Calculated properties

## splitting of surface-bound MoF₆ into adsorbed MoF₅ and one fluorine adatom on the silicon-terminated (110) face of Mo₃Si precovered with 7.4 chlorine atoms per square nanometer, 1.35 nm² cell
rev-vdW-DF2 results
remark: the layer rearranges into a higher form than its reference, and a lower one may exist
Mo-F distance in the transition state (breaking bond): 2.92 Å
magnitude of the transition state's imaginary frequency (rigid slab): 23 cm-1
net Bader charge on the adsorbate in the transition state: -1.20 e
zero-point correction to the forward barrier: 0.00 eV